Computed values

DFT (PBEsol) predicts that RbNaTeCl$_{6}$ in P312, No. 149 (-1.2% [1-100] uniaxial strain) has a volume of 33.1 Å³ per atom. TM predicts that ordered CaS$_{0.75}$Se$_{0.25}$ in P4/mmm, No. 123 (at a pressure of 1 GPa) has a volume of 23.2 Å³ per atom. DFT (PBEsol) predicts that Ca$_{2}$Mg$_{3}$Ag in R-3m, No. 166 has a volume of 25.3 Å³ per atom. r2SCAN+rVV10 predicts that CoSnCl$_{5}$F in P1, No. 1 (at a pressure of 0.5 GPa) has a volume of 20.6 Å³ per atom. PET-OMAD-S (machine-learned potential) predicts that SnGe$_{4}$C in P3m1, No. 156 has a volume of 20.7 Å³ per atom. HSE06 hybrid DFT gives Ag$_{4}$InSn in Amm2, No. 38 a volume of 19.6 Å³ per atom. r2SCAN+rVV10+SOC gives InGaY2N4 in R3m a volume of 15.7 Å³ per atom. DFT (PBEsol) predicts that ordered In$_{0.5}$Al$_{0.5}$N in P3m1, No. 156 (+0.5% [0001] uniaxial strain) has a volume of 12.9 Å³ per atom. SevenNet-0 (machine-learned potential) predicts that CaNbB$_{4}$ in P6/mmm, No. 191 has a volume of 10.4 Å³ per atom. optPBE-vdW gives SnF2Cl2 in P2/c (at 4.5 GPa) a volume of 18.4 Å³ per atom. HSE06 hybrid DFT gives Mo$_{3}$Rh$_{5}$ in Amm2, No. 38 a volume of 14.0 Å³ per atom. r2SCAN meta-GGA gives Li$_{3}$SbSe$_{2}$S$_{2}$ in Fmm2, No. 42 a volume of 23.5 Å³ per atom.